DFT results

hydroxylated m-HfO2(-111) slab with 2.3 singly coordinated and 2.3 bridge-bonded OH groups per nm² of surface, F atom (bonded to Si, and to Hf of the surface) of intact adsorbed SiF2, θ = 0.76 nm⁻²
functional: r2SCAN ΔSCF on r2SCAN+rVV10 geometries
remark: its lab check passed, but had no case like this
binding energy E_b of the fluorine 1s level with respect to the vacuum level of the surface without adsorbates (calibrated to one measured line): 691.29 eV